Computed values

Formula	Case	Method	Remark	Result
clean (111) facet of Cu	MoO2Cl2 adsorbed on a full inhibitor layer of butanethiol (bound by BuSH → C4H9S* + ½ H2; 6.1 per nm²), less one molecule per cell,, slab cell with a surface area of 1.48 nm²	transition-state theory on r²SCAN+rVV10	not checked against measurements; the inhibitors move aside, over an unknown barrier; with estimated vibrations	log10 of the prefactor of molecular desorption in s⁻¹ (400 °C) 17.4; log10 of the rate constant of molecular desorption in s⁻¹ (550 °C) 10.0
amorphous Ta2O5 with 4.7 OH per nm², carrying the product of O-H* + Mo(C6H6)2 → O-Mo(C6H6)(C6H6·H)*	H2 adsorbed, 1.27 nm² cell	transition-state theory on r²SCAN+rVV10	not checked against measurements; one patch of a glass that a learned potential made; the slab has a lower form	log10 of the prefactor of molecular desorption in s⁻¹ (250 °C) 12.5; log10 of the rate constant of molecular desorption in s⁻¹ (150 °C) 12.7; log10 of the rate constant of molecular desorption in s⁻¹ (250 °C) 12.7; log10 of the rate constant of molecular desorption in s⁻¹ (350 °C) 12.7; log10 of the rate constant of molecular desorption in s⁻¹ (450 °C) 12.6
AlN(0001), with NH2 on three in four of the top Al atoms and NH3 on the rest, carrying the product of N-H* + RuCp2 → N-Ru(C5H5)* + CpH	H2 adsorbed, slab cell with a surface area of 1.00 nm²	transition-state theory on r²SCAN+rVV10	not checked against measurements; the polar slab has an unscreened field; the reference surface relaxed to a lower form	log10 of the prefactor of molecular desorption in s⁻¹ (250 °C) 12.5; log10 of the rate constant of molecular desorption in s⁻¹ (150 °C) 12.8; log10 of the rate constant of molecular desorption in s⁻¹ (250 °C) 12.8; log10 of the rate constant of molecular desorption in s⁻¹ (350 °C) 12.7; log10 of the rate constant of molecular desorption in s⁻¹ (450 °C) 12.7
amorphous SiO2 with 4.1 OH per 100 Å² of surface	H2 adsorbed on a full inhibitor layer of butyltrihydroxysilane (bound by Si(nBu)(OH)3 + H* → SiC4H11O2* + H2O; 2.8 per nm²), slab cell with a surface area of 1.45 nm²	transition-state theory on r²SCAN+rVV10	this method missed its lab check on layers' densities and losses; one patch of a glass that a learned potential made; the slab has a lower form	log10 of the prefactor of molecular desorption in s⁻¹ (250 °C) 12.6; log10 of the rate constant of molecular desorption in s⁻¹ (150 °C) 12.8; log10 of the rate constant of molecular desorption in s⁻¹ (250 °C) 12.8; log10 of the rate constant of molecular desorption in s⁻¹ (350 °C) 12.7; log10 of the rate constant of molecular desorption in s⁻¹ (450 °C) 12.7